crystal & space group & case & functional & remark & energy of substitution [eV] \\
\hline
wurtzite-stannite Cu2HgGeS4 & - & In_Ge, site fraction 1/4 & r²SCAN+SOC & - & -0.39 \\
SnSi3C2Ge2 & P3m1 & In_Si (next to 3 C and 1 Ge), site fraction 1/12 & r2SCAN & - & -1.11 \\
Y4Se3S & Pm-3m & Bi substituting for Y (next to 6 Se), 1 in 16 & LAK & doubtful: it includes the strain energy of another functional's geometry & 3.44 \\
ScCu4In & F-43m & Ni_Cu, site fraction 1/16 & r²SCAN+rVV10 & - & 0.03 \\
LaCu2GeSi & I4mm & Al_Si, site fraction 1/5 & optPBE-vdW & doubtful: it includes the strain energy of another functional's geometry & 0.26 \\
Hf2Ge & I4/mcm & Al_Ge, site fraction 1/8 & PET-OMAD-S (machine-learned potential) & - & 1.25 \\
Cu3Si (tricopper silicide) & Pmmn & Fe_Cu (site 1 of 2), site fraction 1/24 & vdW-DF2 & doubtful: it includes the strain energy of another functional's geometry & 0.03 \\
Co6SiGe2 & P-62m & Zn_Ge, site fraction 1/6 & r2SCAN & - & 0.16 \\
In3Ga5Te4Se4 & Pm & I substituting for Se (site 4 of 4), 1 in 8 & PET-OMAD-S+D3(BJ) (machine-learned potential) & - & 0.46 \\
Ta2Co & I4/mcm & Hf_Ta, site fraction 1/16 & TM & doubtful: it includes the strain energy of another functional's geometry & 0.11 \\
Ba2Au4Sn3Sb & C222 & Li_Au (site 1 of 3), site fraction 1/12 & PBEsol & - & -0.04 \\
A15 Ti3Ir & - & Re_Ir, site fraction 1/8 & OFR2 & doubtful: it includes the strain energy of another functional's geometry & 1.75 \\